* ordered AlAs0.75Sb0.25 in No. 38: PBE atomic volume 25.2 Å³ per atom
* ordered Ge1.5Si1.5C in No. 156, neutral Si antisite on the Ge site (Si_Ge) (next to 1 Ge and 3 Si), supercell of 32 atoms: PBE DOS within ~0.4 eV of E_F 0.141 states/eV per atom
* MgGe2O5 in No. 63: PBE m_e* 0.29 m_e
* chalcopyrite CuGaSe2, (110) surface plane, slab thickness = 8.0 Å: HSE06 electron affinity χ 3.88 eV; vs experiment: CuGaSe2 (I-42d): electron affinity 4 eV